Computed values

With LAK on r²SCAN geometries, we obtain for a Ga atom (neighbours O at 1.90, 1.92, 1.95 and 2.02 Å; nearest metal Ga at 2.69 Å; 1.82 Å from the defect) with the most spin in its sphere at an O vacancy holding one H (charge 0; as H on metal; the missing O was bonded to 3 Ga; nearest metals Ga at 1.8 Å, Ga at 2.0 Å, Ga at 2.1 Å, Ga at 3.2 Å and Ga at 3.4 Å) in am-Ga₂O₃ (remark: not checked against measurements; a learned potential made the glass; the isotropic part lacks core polarization; this form is never the stable one in HSE06) an isotropic ⁶⁹Ga hyperfine coupling of 2084 MHz, a principal ⁶⁹Ga hyperfine value (smallest in size) of 2014 MHz, a principal ⁶⁹Ga hyperfine value (middle in size) of 2017 MHz and a principal ⁶⁹Ga hyperfine value (largest in size) of 2222 MHz.

With LAK on r²SCAN geometries, we obtain for a Ga atom (neighbours O at 1.79, 1.85, 1.85 and 1.91 Å; nearest metal Ga at 3.13 Å; 4.39 Å from the defect) at an O vacancy (charge +1; the missing O was bonded to 1 In and 2 Ga; nearest metals Ga at 1.7 Å, In at 1.8 Å, Ga at 2.5 Å, Zn at 3.4 Å and In at 3.4 Å) in low-density non-crystalline InGaZnO₄ (mass density 5.53 g/cm³) (remark: not checked against measurements; a learned potential made the glass; the isotropic part lacks core polarization; this form is never the stable one in HSE06) an isotropic ⁶⁹Ga hyperfine coupling of 52.7 MHz, a principal ⁶⁹Ga hyperfine value (smallest in size) of 49.6 MHz, a principal ⁶⁹Ga hyperfine value (middle in size) of 50.0 MHz and a principal ⁶⁹Ga hyperfine value (largest in size) of 58.5 MHz.